Computed values

With r2SCAN ΔSCF on r2SCAN+rVV10 geometries, we obtain for a C atom (bonded to H, C and N; 1.6 Å above the adsorbate-free surface's top heavy atom) of intact adsorbed imidazole on hydroxylated monoclinic ZrO2(-111), with 4.5 bridging OH per nm² (coverage 0.75 per nm²) (remark: not checked against measurements) a core-level C 1s binding-energy shift (relative to C bonded to H, C and N in gaseous imidazole, 1.37 and 1.37 Å from its heavy neighbours) of -0.24 eV, an initial-state part of the C 1s shift (relative to C bonded to H, C and N in gaseous imidazole, 1.37 and 1.37 Å from its heavy neighbours) of 1.00 eV and a final-state (screening) part of the C 1s shift (relative to C bonded to H, C and N in gaseous imidazole, 1.37 and 1.37 Å from its heavy neighbours) of -1.24 eV.

Calculations on a C atom (in C2H5; bonded to 2 H and C, and to Al of the surface) of the adsorbed product of the step ZnEt2 → ZnEt* + Et* on pristine AlN (10-10) facet (coverage 1.08 per nm²) with PBEsol ΔSCF on r2SCAN+rVV10 geometries (remark: not checked against measurements; the product may have lower forms) yield a C 1s core-level shift (CLS) relative to C bonded to 3 H and C in gas-phase ZnEt2 of -1.97 eV.

Calculations on a C atom (bonded to H, N and C; one of 2 alike) of intact adsorbed pyridine on (0001) face of alpha-phase Al$_{2}$O$_{3}$, hydroxylated to 5.1 terminally bound and 5.1 bridge-bonded OH per nm² (coverage 0.73 per nm²) with HSE06 ΔSCF on r2SCAN+rVV10 geometries (remark: not checked against measurements; a bond of the surface opens) yield a core-level C 1s binding-energy shift relative to C bonded to H, N and C in gaseous pyridine of 0.85 eV.

With r2SCAN ΔSCF on r2SCAN+rVV10 geometries, we obtain for a C atom (in C4H10AlO; bonded to H, O and 2 C) of the adsorbed product of the step O-H* + AlMe2(OiPr) → O-AlMe(OiPr)* + CH4 on non-crystalline Ta$_{2}$O$_{5}$ carrying 4.7 OH per nm² of surface (coverage 0.79 per nm²) (remark: not checked against measurements; one small patch, and a learned potential made the glass; the surface is metastable, as it has a lower form; the product may have lower forms) a ΔE$_{B}$(C 1s) relative to C bound to H, O and 2 C in the free Me2Al(OiPr) molecule of -1.09 eV, an initial-state part of the C 1s shift (relative to C bonded to H, O and 2 C in gaseous AlMe2(OiPr)) of -0.23 eV and a ΔBE_fs(C 1s) relative to C bonded to H, O and 2 C in gas-phase AlMe2(OiPr) of -0.86 eV.

With r2SCAN ΔSCF, we obtain for C on B's site next to Si on B's site in BN (F-43m) (charge 0, atom: C with 3 N at 1.49 to 1.53 Å and 1 Si at 1.87 Å, part of the defect) (remark: such values missed their lab check) a C 1s BE shift referenced to the carbon-on-nitrogen defect with charge -1 of 5.85 eV, an initial-state contribution to the C 1s core-level shift relative to substitutional C on the N site in charge state -1 of 6.23 eV and a C 1s XPS shift due to final-state effects (referenced to carbon substituting for nitrogen in the -1 charge state) of -0.38 eV.

With r2SCAN ΔSCF on r2SCAN+rVV10 geometries, we obtain for a C atom (bonded to 4 C) of intact adsorbed dicobalt hexacarbonyl tert-butylacetylene on monoclinic HfO$_{2}$(-111) hydroxylated to 2.3 bridged and 2.3 terminal OH groups/nm² (coverage 0.76 per nm²) (remark: not checked against measurements; less sure, as electrons probably drifted into a level that the hole pulls down) a core-level C 1s binding-energy shift (relative to C bonded to 4 C in gaseous CCTBA) of -0.07 eV and a final-state (screening) part of the C 1s shift (relative to C bonded to 4 C in gaseous CCTBA) of -0.69 eV.

With r2SCAN ΔSCF on r2SCAN+rVV10 geometries, we obtain for a C atom (bonded to 3 H and N; one of 3 alike) of intact adsorbed AlH3(NMe3) on bare Rh(111) surface (coverage 1.01 per nm²) (remark: not checked against measurements; partly dissociated, with a bond stretched by over 18%; the hole is probably overscreened in this small cell; a charge-transfer final state, so the main line may lie higher) a core-level C 1s binding-energy shift (relative to C bonded to 3 H and N in gaseous AlH3(NMe3), after adding the adsorbate-free surface's work function) of 0.61 eV and a final-state (screening) part of the C 1s shift (relative to C bonded to 3 H and N in gaseous AlH3(NMe3), after adding the adsorbate-free surface's work function) of -1.56 eV.

With PBEsol ΔSCF on HSE06 geometries, we obtain for a C atom (bonded to 1 H at 1.09 Å and 3 Si at 1.86 to 1.90 Å; bonded to the added H; 2.2 Å into the 4H-SiC from the interface) at a Si vacancy with added 2 H (charge 0; 2.1 Å into the 4H-SiC from the interface) in a stack of SiO2 on 4H-SiC(11-20) (remark: atoms' shifts narrowly missed their lab check; one small model of the interface) a C 1s chemical shift relative to the same atom in the absence of the defect of -0.16 eV, a C 1s ΔBE, initial-state part (with defect minus without, same atom) of -0.37 eV and a final-state (screening) contribution to the C 1s binding energy shift relative to the same atom in the defect-free structure of 0.21 eV.

With PBEsol ΔSCF on r2SCAN+rVV10 geometries, we obtain for a C atom (in C2H5; bonded to 3 H and C) of the adsorbed product of the step ZnEt2 → ZnEt* + Et* on pristine InP (110) facet (coverage 0.68 per nm²) (remark: not checked against measurements; the product may have lower forms) a C 1s core-level shift (CLS) relative to C bonded to 3 H and C in gas-phase ZnEt2 of -1.18 eV.

Calculations on a C atom (in C2H7O3Si; bonded to 3 H and Si; one of 2 alike) of the adsorbed product of the step O-SiHMe2* + O3 → O-SiMe2(OOOH)* (earlier: SiH2Me2 binds at O-H and loses H as H2) on α-cristobalite SiO2(101) with 4.9 single silanols per nm² (coverage 0.61 per nm²) with HSE06 ΔSCF on r2SCAN+rVV10 geometries (remark: not checked against measurements; the product may have lower forms) yield a core-level C 1s binding-energy shift (relative to C bonded to 3 H and Si in gaseous SiH2Me2) of -0.40 eV.

Calculations on a C atom (bonded to H, 2 C and Ru; one of 4 alike) of intact adsorbed tricarbonyl(1,3-cyclohexadiene)ruthenium on Mo(110), with half a layer of O in threefold hollows (2×1) (coverage 0.89 per nm²) with RPBE ΔSCF on r2SCAN+rVV10 geometries (remark: not checked against measurements; a bond of the surface opens) yield a core-level C 1s binding-energy shift (relative to C bonded to H, 2 C and Ru in gaseous Ru(chd)(CO)3, a mean over 4 such atoms, after adding the adsorbate-free surface's work function) of -1.43 eV.

Calculations on a C atom (in C3H9Si; bonded to 3 H and Si; one of 3 alike) of reacted SiMe3(OMe) (split into C3H9Si (on N) and CH3O (on Ta)) on uncovered, distorted (100) face of TaN in its cubic phase (coverage 0.65 per nm²) with PBEsol ΔSCF on r2SCAN+rVV10 geometries (remark: not checked against measurements; the thin slab distorts; the surface is metastable, as it has a lower form; the slab is probably too thin, so it may be 0.4 eV off; other products may be lower) yield a core-level C 1s binding-energy shift (relative to C bonded to 3 H and Si in gaseous SiMe3(OMe), after adding the adsorbate-free surface's work function) of -1.42 eV.

Calculations on a C atom (in C6H19N3Si; bonded to 3 H and N; one of 6 alike) of reacted SiH(NMe2)3 (rearranged) on Ir(111) slab with a p(2×2) array of O adatoms in threefold fcc positions (¼ monolayer) (coverage 0.98 per nm²) with RPBE ΔSCF on r2SCAN+rVV10 geometries (remark: not checked against measurements; other products may be lower) yield a C 1s CLS (ref.: C bonded to 3 H and N in SiH(NMe2)3 gas, WF of adsorbate-free surface added) of 0.03 eV.

Calculations on a C atom (in C2H6N; bonded to 3 H and N; one of 2 alike) of reacted Sn(NMe2)4 (split into C6H18N3Sn (on Ni and Si) and C2H6N (on Si)) on pristine NiSi(010) in the Pnma setting with b as the smallest lattice parameter (coverage 0.44 per nm²) with r2SCAN ΔSCF on r2SCAN+rVV10 geometries (remark: not checked against measurements; the thin slab distorts; the surface is metastable, as it has a lower form; other products may be lower) yield a Fermi-referenced carbon 1s binding energy plus the adsorbate-free surface's work function, minus the 1s binding energy of carbon bonded to 3 H and N in gaseous Sn(NMe2)4 of -0.90 eV, a C 1s initial-state CLS (vs. C bonded to 3 H and N in gas-phase TDMASn, adsorbate-free surface work function added) of 1.12 eV and a final-state (screening) part of the C 1s shift (relative to C bonded to 3 H and N in gaseous Sn(NMe2)4, after adding the adsorbate-free surface's work function) of -2.02 eV.

Calculations on a boron–boron defect pair (BSi–BC) in 4H-SiC (4H polytype, charge 0, on the C site with 4 Si at 1.89 Å and the Si site with 4 C at 1.89 to 1.90 Å, atom: C with 1 B at 1.64 Å and 3 Si at 1.92 to 1.93 Å, 1.6 Å from the defect) with r2SCAN ΔSCF (remark: such values missed their lab check) yield a C 1s BE shift referenced to the same crystallographic site in the pristine host of 0.28 eV, a C 1s binding energy minus its site-averaged value in the defect-free lattice of 0.30 eV, an initial-state term of ΔE$_{B}$(C 1s) (defective minus perfect crystal, same site) of 0.40 eV and a final-state term of the C 1s CLS (referenced to the equivalent site in the defect-free bulk) of -0.12 eV.

Calculations on a C atom (bonded to 2 H, C and Al; one of 2 alike) of intact adsorbed AlEt3 on pristine GaN (10-10) facet (coverage 1.01 per nm²) with PBEsol ΔSCF on r2SCAN+rVV10 geometries (remark: not checked against measurements; at best metastable, as a reacted form is lower) yield a XPS chemical shift of C 1s with respect to C bound to 2 H, C and Al in gaseous triethylaluminium of -0.83 eV.